With GFN1-xTB (tight binding), we obtain for tetragonal Ga$_{3}$AlN$_{4}$ (I-42m, No. 121) (-4.5% axial strain along [001] at fixed cross-section) (remark: without LO-TO splitting) a top optical phonon of 547 cm-1.
With SevenNet-l3i5+D3(BJ) (machine-learned potential), we obtain for monoclinic Sr$_{2}$Ca$_{4}$TeSe$_{5}$ (C2, No. 5) (remark: without LO-TO splitting) a top optical phonon of 225 cm-1.